DFT results

Calculations on a complex of aluminum incorporated on the hafnium sublattice and strontium incorporated on the hafnium sublattice in monoclinic hafnium(IV) oxide (charge -3, atom: Sr with 7 O at 2.29 to 2.56 Å, part of the defect) with HSE06 ΔSCF on r2SCAN geometries (remark: such values missed their lab check, which had only other elements) yield a core-level Sr 3d binding-energy shift (relative to Sr on Hf's site at charge -2) of 0.16 eV.
With r2SCAN ΔSCF, we obtain for a complex of strontium incorporated on the zirconium sublattice and interstitial fluorine in baddeleyite (zirconium(IV) oxide) (charge -3, atom: Sr with 7 O at 2.32 to 2.52 Å and 1 F at 2.49 Å, part of the defect) (remark: such values missed their lab check, which had only other elements) a core-level Sr 3d binding-energy shift (relative to Sr on Zr's site at charge -2) of 0.14 eV, an initial-state part of the Sr 3d shift (relative to Sr on Zr's site at charge -2) of 0.13 eV and a final-state (screening) part of the Sr 3d shift (relative to Sr on Zr's site at charge -2) of 0.01 eV.